First-principles data

We ran ωB97M-V/C-PCM//B3LYP-D4 on the Ga–O bond-breaking reaction of the Ga2O3 model cluster Ga(OH)2(H2O)-OGa(OH)2(H2O) with HO2⁻ (O–O bond retained) in water (pathway with the entering group first bound to the metal, at 1 M etchant with 3 more explicit waters) (remark: this method missed its lab check; the change with temperature is unreliable; the metal has fewer neighbors than in many solids, so may react far more easily than its film; the metal may hold too few waters; ωB97M-V's barriers on metals are below measured ones; forms with a further bridge, which can be much lower, were left out) and found that its common logarithm of the transition-state theory (TST) rate per bond per second in 1 molar etchant at 80 °C is 6.7. When the aqueous cleavage of the Si-Si bond of Si(SiH3)F2-SiH3 (a cluster model of silicon) by OH⁻ (3 further explicit waters, etchant at 1 mol/L, associative path) is calculated with ωB97M-V/C-PCM//B3LYP-D4 (remark: this method missed its lab check; the change with temperature is unreliable), the common logarithm of the transition-state theory (TST) rate per bond per second in 1 molar etchant at 80 °C is 6.6. We ran DLPNO-CCSD(T)/CBS//B3LYP-D4 plus ωB97M-V/SMD solvation on water-induced Si–Si bond scission in the Si(SiH3)2(OH)-SiH3 cluster model of silicon in aqueous solution (microsolvated by 3 additional waters, in pure water, associative channel) (remark: this method missed its lab check; the change with temperature is unreliable) and found that its common logarithm of the transition-state theory (TST) rate per bond per second in pure water at 80 °C is -6.1 and its common logarithm of the transition-state theory (TST) rate per bond per second in pure water at 160 °C is -4.1. We ran ωB97M-V/C-PCM//B3LYP-D4 on Ga–O bond cleavage in Ga(OH)2(H2O)-OGa(OH)2(H2O) (a cluster model of Ga2O3) by aqueous NH2OH attacking through its O atom (pathway with the entering group first bound to the metal, at 1 M etchant with 3 more explicit waters) (remark: this method missed its lab check; the change with temperature is unreliable; the metal has fewer neighbors than in many solids, so may react far more easily than its film; the metal may hold too few waters; ωB97M-V's barriers on metals are below measured ones; forms with a further bridge, which can be much lower, were left out) and found that its common logarithm of the transition-state theory (TST) rate per bond per second in 1 molar etchant at 80 °C is 6.2. When the aqueous cleavage of the Si-Si bond of Si(SiH3)F2-SiH3 (a cluster model of silicon) by NH3 (3 further explicit waters, etchant at 1 mol/L, associative path) is calculated with DLPNO-CCSD(T)/CBS//B3LYP-D4 plus ωB97M-V/SMD solvation (remark: this method missed its lab check; the change with temperature is unreliable), the common logarithm of the transition-state theory (TST) rate per bond per second in 1 molar etchant at 80 °C is -4.7. We ran r2SCAN-D4/SMD//B3LYP-D4 on aqueous Ge-H bond oxidation with AcOOH as the oxidant in the GeH2(SiH3)-H cluster used to model SiGe (one-step oxidation, [etchant] = 1 M, 3 extra explicit H2O) (remark: this method missed its lab check; the change with temperature is unreliable; B3LYP-D4 and ωB97M-V disagree, so the saddle may be misplaced; ωB97M-V's barriers for Ge and SiGe are far above those from measured etch rates) and found that its common logarithm of the transition-state theory (TST) rate per bond per second in 1 molar etchant at 80 °C is 1.1. When the cleavage by aqueous HF2⁻ of the P–O bond in the PSG cluster model PO(OH)2-OSi(OH)3 (1 M etchant, 3 more waters treated explicitly, associative channel) is calculated with PBE0-D3(BJ)/SMD//B3LYP-D4 (remark: this method missed its lab check; the change with temperature is unreliable), the common logarithm of the transition-state theory (TST) rate per bond per second in 1 molar etchant at 80 °C is -4.1. We ran DLPNO-CCSD(T)/CBS//B3LYP-D4 plus ωB97M-V/SMD solvation on the aqueous cleavage of the Si-N bond of Si(NH2)3-NH2 (a cluster model of silicon nitride) by NH2O⁻ (3 further explicit waters, etchant at 1 mol/L, associative path) (remark: this method missed its lab check; the change with temperature is unreliable; ωB97M-V's Si-N barriers are far below those from measured etch rates) and found that its common logarithm of the transition-state theory (TST) rate per bond per second in 1 molar etchant at 80 °C is 3.2.